Computed values

| formula | case | functional | remark | result |
|---|---|---|---|---|
| non-crystalline In-Zn oxide of metal composition In:Zn = 1:3 | O atom (of those within 4 Å) whose 1s level changes most at an O vacancy (charge 0) | LAK ΔSCF on r²SCAN geometries | not checked against measurements; a learned potential made the glass; most sites may ionize in a larger cell; some sites aren't minima in HSE06; some sites include a lasting rearrangement of the glass | core-level O 1s binding-energy shift (relative to its element's mean in the defect-free film, mean over the 11 sites where it's bonded to 1 In and 3 Zn) 0.06 eV; core-level O 1s binding-energy shift (relative to its element's mean in the defect-free film, mean over the 7 sites where it's bonded to 4 Zn) 0.04 eV |
| CoSi2(111) without adsorbates, its outer trilayer consisting of one Co plane between two Si planes | O atom (bonded to H and C, and to Si of the surface) of intact adsorbed tBuOH, adsorption density 0.91 nm⁻² | r²SCAN ΔSCF on r²SCAN+rVV10 geometries | not checked against measurements | core-level O 1s binding-energy shift (relative to O bonded to H and C in gaseous tBuOH, after adding the adsorbate-free surface's work function) 0.45 eV; initial-state part of the O 1s shift (relative to O bonded to H and C in gaseous tBuOH, after adding the adsorbate-free surface's work function) 3.60 eV; final-state (screening) part of the O 1s shift (relative to O bonded to H and C in gaseous tBuOH, after adding the adsorbate-free surface's work function) -3.15 eV |
| amorphous oxide with a metal composition of In:Ga:Zn = 3:2:1 | O atom (neighbours Ga at 1.81 Å (which has 4 O), In at 2.07 Å (5 O), In at 2.13 Å (6 O); 3.73 Å from the defect) at an O vacancy (charge 0; the missing O was bonded to 2 In, 1 Ga and 1 Zn; nearest metals Ga at 1.5 Å, In at 2.1 Å, In at 2.6 Å, Zn at 2.9 Å and Zn at 3.0 Å) | HSE06 ΔSCF on r²SCAN geometries | not checked against measurements; a learned potential made the glass | core-level O 1s binding-energy shift (relative to its element's mean in the defect-free film) -0.17 eV |
| o-Hf0.5Zr0.5O2(100) on a-SiO2 | O atom (bonded to 1 Si at 1.64 Å, 1 Zr at 2.18 Å and 1 Hf at 2.27 Å; 2.9 Å from the defect's centre; 0.1 Å into the orthorhombic Hf0.5Zr0.5O2 from the interface) at an O vacancy with added Cl (charge -1; 0.1 Å into the amorphous SiO2 from the interface) in a stack | r²SCAN ΔSCF on HSE06 geometries | atoms' shifts narrowly missed their lab check; one small model of the interface; the alloy is an ordered stand-in; includes a wider rearrangement of the stack; atoms move off their sites | core-level O 1s binding-energy shift (relative to the mean line inside the orthorhombic Hf0.5Zr0.5O2 without the defect) 0.39 eV |
| amorphous oxide with a metal composition of In:Ga:Zn = 4:1:1 | random atom, no defects | r²SCAN ΔSCF | not checked against measurements; a learned potential made the glass | core-level O 1s binding-energy shift (relative to its element's mean in the defect-free film, mean over 56 sites) 0.03 eV; core-level O 1s binding-energy shift (relative to its element's mean in the defect-free film, lowest of 56 sites) -0.84 eV; core-level O 1s binding-energy shift (relative to its element's mean in the defect-free film, highest of 56 sites) 0.92 eV; scatter (1σ) of the core-level O 1s binding-energy shift (over 56 sites) 0.36 eV; core-level O 1s binding-energy shift (relative to its element's mean in the defect-free film, mean over the 9 sites where it's bonded to 2 In and 1 Ga) 0.05 eV |
| amorphous Al2O3 on amorphous In3GaZn2O8 | O atom (bonded to 1 H at 0.98 Å, 1 Zn at 2.00 Å and 2 In at 2.11 to 2.50 Å; bonded to the added H; 6.6 Å into the amorphous In3GaZn2O8 from the other interface) at W on In's site with added H (charge +4; 7.1 Å into the amorphous In3GaZn2O8 from the interface) in a stack | HSE06 ΔSCF | atoms' shifts narrowly missed their lab check; one small model of the interface; includes a wider rearrangement of the stack | core-level O 1s binding-energy shift (relative to the mean line inside the amorphous In3GaZn2O8 without the defect) 2.65 eV |
| zircon-type hafnium silicate | bismuth-on-hafnium substitution (BiHf), charge +1, atom: O with 1 Si at 1.65 Å, 1 Bi at 2.14 Å and 1 Hf at 2.26 Å, 2.1 Å from the defect | PBEsol ΔSCF on r²SCAN geometries | such values missed their lab check | core-level O 1s binding-energy shift (relative to the perfect crystal) 0.49 eV |
| magnesium oxide (MgO) | nickel-on-magnesium substitution (NiMg), charge +2, atom: O with 1 Ni at 1.93 Å and 5 Mg at 2.12 to 2.35 Å, 1.9 Å from the defect | PBEsol ΔSCF on r²SCAN geometries | such values missed their lab check; less sure, as charge may have moved towards the hole | core-level O 1s binding-energy shift (relative to the perfect crystal) 1.07 eV |
| amorphous oxide with a metal composition of In:Ga:Zn = 1:2:1 | hydroxyl's O at interstitial H (charge +1) | LAK ΔSCF on r²SCAN geometries | a learned potential made the glass; without the cell's charged background, about 0.2 eV higher per unit of positive charge; some sites include a lasting rearrangement of the glass | core-level O 1s binding-energy shift (relative to its element's mean in the defect-free film, mean over the 5 sites where it's bonded to 1 In and 1 Ga) 1.54 eV; core-level O 1s binding-energy shift (relative to its element's mean in the defect-free film, mean over the 3 sites where it's bonded to 1 In, 1 Ga and 1 Zn) 1.80 eV |
| surface-fluorinated monoclinic HfO2(001) bearing 7.6 bridging fluorine atoms per square nanometer | O atom (in C2H5O; bonded to C, and to Hf of the surface) of reacted Si(OEt)4 (split into C6H15O3Si (on Hf and O) and C2H5O (on Hf)), adsorption density 0.95 nm⁻² | PBEsol ΔSCF on r²SCAN+rVV10 geometries | not checked against measurements; one of several forms of this termination; the surface is metastable, as it has a lower form; other products may be lower | core-level O 1s binding-energy shift (relative to O bonded to C and Si in gaseous Si(OEt)4) -1.11 eV |
| HfO2 on (001)-oriented Si | O atom (bonded to 3 Hf at 2.03 to 2.14 Å; 2.8 Å from the defect's centre; 7.2 Å into the amorphous HfO2 from the interface) at an O vacancy (charge 0; 6.6 Å into the amorphous HfO2 from the interface) in a stack | PBEsol ΔSCF on HSE06 geometries | atoms' shifts narrowly missed their lab check; one small model of the interface | core-level O 1s binding-energy shift (relative to the same atom without the defect) -0.07 eV; initial-state part of the O 1s shift (relative to the same atom without the defect) 0.05 eV; final-state (screening) part of the O 1s shift (relative to the same atom without the defect) -0.12 eV |
| a-SiO2/a-InGaZnO4 stack (model 2) | O atom (bonded to 1 Ga at 2.05 Å, 2 Zn at 2.05 to 2.13 Å and 1 In at 2.09 Å; 2.9 Å from the defect's centre; 6.2 Å into the amorphous InGaZnO4 from the interface) at an O vacancy with added F (charge +1; 3.5 Å into the amorphous InGaZnO4 from the interface) in a stack | HSE06 ΔSCF | atoms' shifts narrowly missed their lab check; one small model of the interface | core-level O 1s binding-energy shift (relative to the mean line inside the amorphous InGaZnO4 without the defect) 0.09 eV |
| non-crystalline Al2O3 layer over a non-crystalline InGaZnO4 underlayer | O atom (bonded to 3 Al at 1.75 to 2.01 Å; 3.2 Å from the defect's centre; 3.0 Å into the amorphous Al2O3 from the interface) at an O vacancy with added S (charge +2; 5.6 Å into the amorphous Al2O3 from the interface) in a stack | r²SCAN ΔSCF on HSE06 geometries | atoms' shifts narrowly missed their lab check; one small model of the interface; includes a wider rearrangement of the stack | core-level O 1s binding-energy shift (relative to the same atom without the defect) 0.47 eV |
| hydroxylated monoclinic ZrO2(-111) surface (4.5 bridging OH/nm²) | O atom (bonded to C; accepting an H bond from O) of intact adsorbed CoCp(CO)2, adsorption density 0.75 nm⁻² | r²SCAN ΔSCF on r²SCAN+rVV10 geometries | not checked against measurements | core-level O 1s binding-energy shift (relative to O bonded to C in gaseous CoCp(CO)2) -0.40 eV; initial-state part of the O 1s shift (relative to O bonded to C in gaseous CoCp(CO)2) 0.74 eV; final-state (screening) part of the O 1s shift (relative to O bonded to C in gaseous CoCp(CO)2) -1.14 eV |
| α-cristobalite SiO2 (101) with silanol number αOH = 4.9 nm⁻² (single silanols) | O atom (in CH5O3Si; bonded to 2 O) of the adsorbed product of the step O-SiH2Me* + O3 → O-SiHMe(OOOH)* (earlier: SiH3Me binds at O-H and loses H as H2), adsorption density 0.61 nm⁻² | r²SCAN ΔSCF on r²SCAN+rVV10 geometries | not checked against measurements; the product may have lower forms; less sure, as electrons probably drifted into a level that the hole pulls down | core-level O 1s binding-energy shift (relative to O bonded to 2 O in gaseous O3) -6.48 eV; final-state (screening) part of the O 1s shift (relative to O bonded to 2 O in gaseous O3) -1.90 eV |
| hydroxyl-covered hexagonal La2O3(0001) bearing 10.0 OH groups per square nanometer | surface O atom (bonded to H and 3 La; donating an H bond to O; 0.8 Å below the adsorbate-free surface's top heavy atom) beside reacted HCOOH (split into CHO2 (on La) and H (on O)), adsorption density 0.83 nm⁻² | r²SCAN ΔSCF on r²SCAN+rVV10 geometries | its lab check passed, but had no case like this; one of several forms of this termination; the surface is metastable, as it has a lower form; the substrate's O line converged slowly; other products may be lower; a little less sure, as it converged slowly | core-level O 1s binding-energy shift (relative to the substrate's own line) 1.75 eV; final-state (screening) part of the O 1s shift (relative to the substrate's own line) 1.09 eV |
| uncovered (111) face of platinum | O atom (in C3NiO3; bonded to C; O-C 1.13 Å) of the adsorbed product of the step Ni(CO)4 → Ni(CO)3* + CO*, adsorption density 0.94 nm⁻² | r²SCAN ΔSCF on r²SCAN+rVV10 geometries | not checked against measurements; the program warned about the relaxation's electronic state; the product may have lower forms; a charge-transfer final state, so the main line may lie higher | core-level O 1s binding-energy shift (relative to O bonded to C in gaseous Ni(CO)4, after adding the adsorbate-free surface's work function) -1.80 eV; final-state (screening) part of the O 1s shift (relative to O bonded to C in gaseous Ni(CO)4, after adding the adsorbate-free surface's work function) -2.39 eV |
| amorphous In-Ga oxide (In:Ga = 1:5) | O atom (of those within 4 Å) whose 1s level changes most at an O vacancy (charge 0) | r²SCAN ΔSCF | not checked against measurements; a learned potential made the glass; some sites include a lasting rearrangement of the glass | core-level O 1s binding-energy shift (relative to its element's mean in the defect-free film, mean over 32 sites) -0.17 eV; core-level O 1s binding-energy shift (relative to its element's mean in the defect-free film, lowest of 32 sites) -1.40 eV; core-level O 1s binding-energy shift (relative to its element's mean in the defect-free film, highest of 32 sites) 1.00 eV; scatter (1σ) of the core-level O 1s binding-energy shift (over 32 sites) 0.59 eV; core-level O 1s binding-energy shift (relative to its element's mean in the defect-free film, mean over the 4 sites where it's bonded to 2 Ga) -1.10 eV; core-level O 1s binding-energy shift (relative to its element's mean in the defect-free film, mean over the 15 sites where it's bonded to 3 Ga) 0.14 eV |
| monolayer WSe2 capped with amorphous HfO2 | O atom (bonded to 4 Hf at 2.13 to 2.35 Å; 2.1 Å from the defect's centre; 6.3 Å into the amorphous HfO2 from the interface) at an O vacancy (charge +2; 4.2 Å into the amorphous HfO2 from the interface) in a stack | PBEsol ΔSCF on HSE06+D3(BJ) geometries | atoms' shifts narrowly missed their lab check; one small model of the interface; atoms move off their sites | core-level O 1s binding-energy shift (relative to the same atom without the defect) 0.52 eV; initial-state part of the O 1s shift (relative to the same atom without the defect) 0.60 eV; final-state (screening) part of the O 1s shift (relative to the same atom without the defect) -0.08 eV |
| non-crystalline In-Zn oxide of metal composition In:Zn = 1:2 | O atom (of those within 4 Å) whose 1s level changes most at interstitial H (charge -1) | HSE06 ΔSCF on r²SCAN geometries | not checked against measurements; a learned potential made the glass; without the cell's charged background, about 0.2 eV higher per unit of positive charge; some sites may ionize in a larger cell; some sites aren't minima in HSE06; some sites include a lasting rearrangement of the glass; most sites probably have a lower form | core-level O 1s binding-energy shift (relative to its element's mean in the defect-free film, mean over 28 sites) -0.30 eV; core-level O 1s binding-energy shift (relative to its element's mean in the defect-free film, lowest of 28 sites) -1.07 eV; core-level O 1s binding-energy shift (relative to its element's mean in the defect-free film, highest of 28 sites) 0.48 eV; core-level O 1s binding-energy shift (relative to its element's mean in the defect-free film, mean over the 10 sites where it's bonded to 2 In and 2 Zn) -0.26 eV; core-level O 1s binding-energy shift (relative to its element's mean in the defect-free film, mean over the 3 sites where it's bonded to 3 In) -0.84 eV; core-level O 1s binding-energy shift (relative to its element's mean in the defect-free film, mean over the 8 sites where it's bonded to 1 In and 3 Zn) -0.19 eV |
| amorphous In-Ga-Zn oxide (In:Ga:Zn = 2:1:1) | random atom, defect-free | r²SCAN ΔSCF | not checked against measurements; a learned potential made the glass | core-level O 1s binding-energy shift (relative to its element's mean in the defect-free film, mean over the 7 sites where it's bonded to 3 In and 1 Ga) 0.16 eV; core-level O 1s binding-energy shift (relative to its element's mean in the defect-free film, mean over the 7 sites where it's bonded to 4 In) -0.20 eV; core-level O 1s binding-energy shift (relative to its element's mean in the defect-free film, mean over the 4 sites where it's bonded to 1 In, 2 Ga and 1 Zn) 0.59 eV |
| rhombohedral lanthanum aluminate | calcium-silicon pair (CaLa–SiAl), charge 0, atom: O with 1 Si at 1.80 Å, 1 Al at 1.98 Å, 3 La at 2.52 to 2.84 Å and 1 Ca at 2.72 Å, 1.8 Å from the defect | r²SCAN ΔSCF | such values missed their lab check | core-level O 1s binding-energy shift (relative to the perfect crystal) 0.34 eV; initial-state part of the O 1s shift (relative to the perfect crystal) 0.29 eV; final-state (screening) part of the O 1s shift (relative to the perfect crystal) 0.05 eV |
| α-quartz germanium dioxide | vacancy-hydrogen pair (v_Ge–H_i), charge -3, atom: O with 1 H at 1.06 Å and 1 Ge at 1.72 Å, 1.1 Å from the defect | HSE06 ΔSCF on r²SCAN geometries | such values missed their lab check; an unsure alignment | core-level O 1s binding-energy shift (relative to the perfect crystal) -2.42 eV |
| amorphous oxide with a metal composition of In:Ga:Zn = 1:3:6 | O atom (of a hydroxyl; neighbours Zn at 1.96 Å (which has 5 O), Ga at 2.07 Å (4 O), Zn at 2.09 Å (4 O); H at 0.995 Å; 1.0 Å from the defect) at interstitial H (charge -1; as a hydroxyl; nearest metals Zn at 2.4 Å, In at 2.6 Å, Ga at 2.6 Å, Ga at 2.6 Å and Zn at 2.7 Å) | HSE06 ΔSCF on r²SCAN geometries | a learned potential made the glass; metals trap two of the electrons, and in HSE06 such forms are almost never as stable as charge +1; without the cell's charged background, about 0.2 eV higher per unit of positive charge | core-level O 1s binding-energy shift (relative to its element's mean in the defect-free film) 0.84 eV |